DFT results

Crystal, Space group, Case, Method, Remark, Result
Cr1 O4 Ti1, #31, "(100) surface plane, film 4.4 angstroms in thickness", DFT (r2SCAN), doubtful: it includes the strain energy of another functional's geometry, surface energy per unit area 1.45 J/m^2
Al2 Pb1 S4, #66, "substitutional gallium on the aluminum site (Ga_Al), site fraction 1/8", DFT (PBE), -, calculated largest gap near EF 2.493 eV; calculated HOMO-LUMO gap 2.493 eV
In3Ga2Sb2As3, Cm, -, PBE0, -, calculated largest gap near EF 0.727 eV; calculated HOMO-LUMO gap 0.727 eV
SrAg4AsSb, R3m, "neutral As-on-Sb antisite, 28-atom cell", DFT (r2SCAN), -, average displacement of first-nearest-neighbor atoms away from the defect site -0.187 Å; maximum host-atom displacement 0.281 Å
Mo1 Re2 Ti1, #225, "(110) surface plane, film 11.0 angstroms in thickness", r2SCAN+SOC, doubtful: it includes the strain energy of another functional's geometry, surface energy per unit area 3.27 J/m^2
Co1 Fe3 Ni3, #44, "(100) surface plane, film 4.9 angstroms in thickness", DFT (PBEsol), -, surface energy per unit area 2.73 J/m^2
Cu3 La1 Ni2, #65, -, DFT (PBEsol), -, mean density of states in a window of roughly ±0.4 eV centred on EF 0.477 states/eV per atom; LaNi5–LaCu5 mixing energy (P6/mmm endmembers as reference) -35.16 meV per atom
O3 S3 Y4, #6, -, DFT (PBEsol), -, mean atomic volume 18.4 Å³/atom